[transition-state theory on optB88-vdW//r2SCAN+rVV10] amorphous Al2O3 surface bearing 7.2 OH groups per nm², MoO2Cl2 adsorbed on a full inhibitor layer of benzotriazole (bound by benzotriazole + OH* → C6H4N3* + H2O; 3.6 per nm²), less one molecule per cell,, at a gas pressure of 10 Pa, in a 1.11 nm² simulation cell (remark: not checked against measurements; one patch of a glass that a learned potential made; the slab has a lower form; with estimated vibrations): log10 of the equilibrium fractional coverage by the intact molecule at 400 °C, ignoring reactions = -4.4
[transition-state theory on HSE06-D3(BJ)//r2SCAN+rVV10] a-Si3N4 with an areal density of 4.3 per nm² for NH2 and 4.3 per nm² for NH, bis(ethylcyclopentadienyl)ruthenium adsorbed on a full inhibitor layer of HCOOH (bound by HCOOH + NH2* → CHO2* + NH3; 4.3 per nm²), less one molecule per cell,, at a gas pressure of 10 Pa, in a 1.16 nm² simulation cell (remark: not checked against measurements; crowded by its periodic images; one patch of a glass that a learned potential made; the slab has a lower form; with estimated vibrations): log10 of the equilibrium fractional coverage by the intact molecule at 250 °C, ignoring reactions = -4.5
[transition-state theory on optB88-vdW//r2SCAN+rVV10] bare Mo(110), MoCl5 adsorbed on a full inhibitor layer of diethyl disulfide (bound by Et2S2 → 2 C2H5S*; 2.6 per nm²), 1.54 nm² cell, gas at 10 Pa (remark: not checked against measurements; the adsorbed precursor is ionized, so this holds only at about one per cell; with estimated vibrations): log10 of the equilibrium fractional coverage by the intact molecule at 400 °C, ignoring reactions = 0.0
[transition-state theory on rev-vdW-DF2//r2SCAN+rVV10] amorphous SiO2 surface bearing 4.1 OH groups per nm², Mo(CO)6 adsorbed on a full inhibitor layer of trimethoxy(phenyl)silane (bound by SiPh(OMe)3 + H* → SiC8H11O2* + CH4O; 2.1 per nm²), at a gas pressure of 10 Pa, in a 1.45 nm² simulation cell (remark: not checked against measurements; one patch of a glass that a learned potential made; the slab has a lower form; with estimated vibrations): log10 of the equilibrium fractional coverage by the intact molecule at 250 °C, ignoring reactions = -8.3
[transition-state theory on rev-vdW-DF2//r2SCAN+rVV10] W (110), bare, NH3 adsorbed on a full inhibitor layer of aniline (bound by aniline → C6H6N* + ½ H2; 2.0 per nm²), at a gas pressure of 10 Pa, in a 1.48 nm² simulation cell (remark: r2SCAN+rVV10 missed its lab check on layers' densities and losses; the reference surface relaxed to a lower form): log10 of the equilibrium fractional coverage by the intact molecule at 250 °C, ignoring reactions = -6.2
[transition-state theory on rev-vdW-DF2//r2SCAN+rVV10] Ru (0001), bare, RuO4 adsorbed on a full inhibitor layer of pyridine (bound by pyridine → pyridine*; 2.5 per nm²), at a gas pressure of 10 Pa, in a 1.57 nm² simulation cell (remark: not checked against measurements; with estimated vibrations): log10 of the equilibrium fractional coverage by the intact molecule at 250 °C, ignoring reactions = 0.0
[transition-state theory on HSE06-D3(BJ)//r2SCAN+rVV10] hydroxylated monoclinic ZrO2 (-111) surface with a bridging OH density of 4.5 nm⁻², bis(ethylcyclopentadienyl)ruthenium adsorbed, at a gas pressure of 10 Pa, in a 1.33 nm² simulation cell (remark: not checked against measurements): log10 of the equilibrium fractional coverage by the intact molecule at 250 °C, ignoring reactions = -2.1
[transition-state theory on optB88-vdW//r2SCAN+rVV10] pristine (100) surface of TiN, MoO2Cl2 adsorbed on a full inhibitor layer of benzenethiol (bound by PhSH → C6H5S* + ½ H2; 2.8 per nm²), less one molecule per cell,, at a gas pressure of 10 Pa, in a 1.78 nm² simulation cell (remark: not checked against measurements; its electronic state is in doubt; with estimated vibrations): log10 of the equilibrium fractional coverage by the intact molecule at 400 °C, ignoring reactions = 0.0
[transition-state theory on rev-vdW-DF2//r2SCAN+rVV10] amorphous MoO3 slab with a surface OH density of 4.1 per nm², modeling the native oxide on molybdenum, MoO2Cl2 adsorbed on a full inhibitor layer of butylphosphonic acid (bound by BuPO3H2 + OH* → PC4H10O3* + H2O; 3.4 per nm²), at a gas pressure of 10 Pa, in a 1.46 nm² simulation cell (remark: not checked against measurements; one patch of a glass that a learned potential made; with estimated vibrations): log10 of the equilibrium fractional coverage by the intact molecule at 400 °C, ignoring reactions = -10.2
[transition-state theory on r2SCAN+rVV10] bare Cu(111), RuO4 adsorbed on a full inhibitor layer of benzenethiol (bound by PhSH → C6H5S* + ½ H2; 5.4 per nm²), 1.48 nm² cell, gas at 10 Pa (remark: not checked against measurements; the adsorbed precursor is ionized, so this holds only at about one per cell; with estimated vibrations): log10 of the equilibrium fractional coverage by the intact molecule at 250 °C, ignoring reactions = -3.3
[transition-state theory on optB88-vdW//r2SCAN+rVV10] amorphous HfO2 surface bearing 6.7 OH groups per nm², tetrakis(dimethylamido)hafnium adsorbed on a full inhibitor layer of trimethoxy(phenyl)silane (bound by SiPh(OMe)3 + H* → SiC8H11O2* + CH4O; 2.5 per nm²), less one molecule per cell,, at a gas pressure of 10 Pa, in a 1.19 nm² simulation cell (remark: not checked against measurements; one patch of a glass that a learned potential made; the reference layer relaxed to a lower form; with estimated vibrations): log10 of the equilibrium fractional coverage by the intact molecule at 250 °C, ignoring reactions = -4.1
[transition-state theory on r2SCAN+rVV10] bare Co(0001), tricarbonyl(trimethylenemethane)ruthenium adsorbed on a full inhibitor layer of ethanol (bound by EtOH → C2H5O* + ½ H2; 5.4 per nm²), less one molecule per cell,, 1.47 nm² cell, gas at 10 Pa (remark: not checked against measurements; the reference layer relaxed to a lower form; with estimated vibrations): log10 of the equilibrium fractional coverage by the intact molecule at 250 °C, ignoring reactions = -9.5
[transition-state theory on ωB97M-V//r2SCAN+rVV10] (110)-oriented silicon terminated with one hydrogen per topmost surface atom, GeH4 adsorbed, at a gas pressure of 10 Pa, in a 1.25 nm² simulation cell (remark: not checked against measurements): log10 of the equilibrium fractional coverage by the intact molecule at 250 °C, ignoring reactions = -8.4
[transition-state theory on optB88-vdW//r2SCAN+rVV10] Cu2O(100) slab with 5.6 bridge-bonded OH per nm² (native Cu oxide model), MoCl5 adsorbed on a full inhibitor layer of bis(dimethylamino)dimethylsilane (bound by SiMe2(NMe2)2 + H* → SiC4H12N* + C2H7N; 1.4 per nm²), less one molecule per cell,, at a gas pressure of 10 Pa, in a 1.43 nm² simulation cell (remark: not checked against measurements; with estimated vibrations): log10 of the equilibrium fractional coverage by the intact molecule at 400 °C, ignoring reactions = 0.0